r2SCAN+rVV10 run on bare tetragonal W2N(001), of the β-Mo2N type, surface W atom (bonded to 3 N; 0.3 Å below the surface's top heavy atom; one of 8 alike) (remark: the surface is metastable, as it has a lower form) finished: shortest W–N bond = 2.01 angstrom, length of the longest tungsten–nitrogen bond = 2.16 angstrom